{"compound": "MgZn3Se4", "space_group": "P-43m", "system": "interstitial C, an ordered alloy", "method": "DD-RSH-CAM", "remark": "the guest may have taken a host atom's site", "distance from the C atom to its nearest neighbour, Se (charge +4) [Å]": 1.85, "distance from the C atom to its nearest neighbour, Se (charge +3) [Å]": 1.89}